According to DFT-PBEsol, Pt2NBr (P-4m2, No. 115) has a formation energy of 0.4 eV atom⁻¹.
According to PET-MAD-S 1.6 (machine-learned potential), Sc2Ge2Te5 (P-3m1, No. 164) (remark: doubtful: it includes the strain energy of another functional's geometry) has a formation energy of -0.8 eV atom⁻¹.
At the vdW-DF2 level, RhCo (R-3m) (remark: doubtful: it includes the strain energy of another functional's geometry) shows a formation energy of 0.1 eV atom⁻¹.
At the DFT-PBEsol level, Si2GeO6 (C2) shows a formation energy of -2.4 eV atom⁻¹.
At the PW91 level, NiAgCu2 (P2, No. 3) (remark: doubtful: it includes the strain energy of another functional's geometry) shows a formation energy of 0.2 eV atom⁻¹.
At the DFT-PBE level, Ba3ZrSn2O9 (P-3m1, No. 164) shows a formation energy of -2.6 eV atom⁻¹.
According to PET-OMat-S (machine-learned potential), CsMn2P2 (I4/mmm, No. 139) has a formation energy of -0.5 eV atom⁻¹.
At the DFT-PBE level, Sm4Co3Hg8Ga8 (P4/mmm, No. 123) shows a formation energy of -0.3 eV atom⁻¹.